Calculated properties

At the r²SCAN level, magnesioferrite (MgFe<sub>2</sub>O<sub>4</sub>) shows a net spin moment of 0.00 μB per atom. Experimentally, it has a saturation moment per atom of 0.157 μB (spinel). At the r²SCAN+rVV10 level, PdCu<sub>2</sub>Bi in P3, trigonal shows a net spin moment of 0.00 μB per atom. According to r²SCAN, Y<sub>2</sub>MgO<sub>4</sub> in Pbam, orthorhombic has a net spin moment of 0.00 μB per atom. According to HSE06+D3, Mn3Te2Cl4 in Pnnm has a net spin moment of 0.00 μB per atom. At the r²SCAN+rVV10 level, BAsO3Se in C2/m shows a net spin moment of 0.00 μB per atom. According to r²SCAN, Y<sub>3</sub>HfN<sub>4</sub> in Cmmm, orthorhombic has a net spin moment of 0.00 μB per atom. According to r²SCAN, CuAlSn<sub>2</sub> in I4/mmm, tetragonal has a net spin moment of 0.00 μB per atom. At the r²SCAN level, CrS in P6<sub>3</sub>/mmc, hexagonal shows a net spin moment of 0.00 μB per atom.